DFT results

| Formula | Space group | Functional | Energy of formation [eV/atom] |
|---|---|---|---|
| Zn3Au3Ag2 | Immm | r2SCAN | -0.15 |
| NiNdO3 | Pnma | r2SCAN | -2.45 |
| IrY3O6 | R-3 | HSE06 | -2.94 |
| Sc2GeAs | Cmcm | r2SCAN | -1.23 |
| ZnCu2SiTe2S2 | C2 | r2SCAN | -0.39 |
| Be3HgTe4 | P-43m | r2SCAN | -0.34 |
| PtSbTe | P213 | optB86b-vdW | -0.38 |
| MgBaO2 | P3121 | PBE0 | -2.66 |